Simulation summary

(101) face of alpha-cristobalite SiO2 carrying 4.9 hydroxyls per square nanometre as single silanols, surface O atom (bonded to Si, and to Hf of the adsorbate; 0.3 Å below the adsorbate-free surface's top heavy atom) beside the adsorbed product of the step O-HfCl3* + glycol → O-HfCl2(OCH2CH2OH)* + HCl (earlier: HfCl4 binds at O-H and loses Cl as HCl), surface coverage 0.61 nm⁻² by r²SCAN on r²SCAN+rVV10 geometries (remark: the product may have lower forms) -> Bader charge of O (ground state) -1.44 e, Bader charge of O (with the core hole, counting its charge) -0.82 e
gas-phase oxidative addition of CH3OH to RhCl(CO)2 to form RhH(CH3O)Cl(CO)2 by ωB97X-D3(BJ) -> Hirshfeld charge on the Rh in the first reactant 0.27 e, O-H distance (reacting bond in the second reactant) 0.96 Å, O-H Mayer bond order (reacting bond in the second reactant) 0.98, Hirshfeld charge on the O in the second reactant -0.26 e